When the elementary step cyclo[CH(O)CH₂CH₂CHCHCH]* + O* -> cyclo[CCHCH(O)CH₂CH₂CH]* + OH* on the Ru(0001) surface is calculated with r2SCAN+rVV10//rev-vdW-DF2 (remark: the same calculation in rev-vdW-DF2 missed its lab check), the Ea relative to separately adsorbed reactants is 1.77 eV.